{"formula": "La2Lu2SiGeO", "sg": "I4mm", "case": "superlattice, 1/1 stacking", "xc": "HSE06", "calculated band gap [eV]": 0.00}